| crystal | symmetry | case | functional | remark | isotropic ²⁹Si hyperfine coupling a [MHz] | axial ²⁹Si hyperfine coupling b (A∥ = a + 2b) [MHz] |
|---|---|---|---|---|---|---|
| diamond cubic Si | Fd-3m | Sn on Si's site next to interstitial H, charge 0, spin 1/2, about C3v symmetry, nucleus: Si with 1 H at 1.56 Å, 3 Si at 2.34 to 2.35 Å and 1 Sn at 2.83 Å, 2.83 Å from the atom with the most spin | DD-PBE0 on HSE06 geometries | this charge is never the stable one; sensitive to the k-mesh; the isotropic part lacks core polarization | -6.97 | 0.25 |